formula, space group, functional, remark, result
ordered Mo1.5W0.5Pt3Au3, #107, DFT-PBEsol, doubtful: it includes the strain energy of another functional's geometry, energy of mixing from Mo2Pt3Au3 and W2Pt3Au3 in the P4mm structure -9.023 meV/atom
K5Sr2P3, #139, DFT-PBE, -, mean electron effective mass 0.18 electron masses